Simulation summary

We ran r2SCAN meta-GGA on an O atom (bonded to 2 In and 1 Zn; 3.76 Å from the defect) at two interstitial H from a split H2 (charge 0; as one H on metal and a hydroxyl; the metals nearest to either H are In at 1.9 Å, Zn at 2.4 Å, Zn at 2.4 Å, Zn at 2.5 Å and Zn at 2.5 Å) in a-In–Ga–Zn–O with cation ratio In:Ga:Zn = 2:1:2 (remark: not checked against measurements; a learned potential made the glass; with the core hole its sign may differ) and found that its initial-state oxygen 1s core-electron binding energy minus its mean value in the film without defects is -0.67 eV and its O 1s BE shift (initial state only, same atom, defective minus pristine) is -0.03 eV.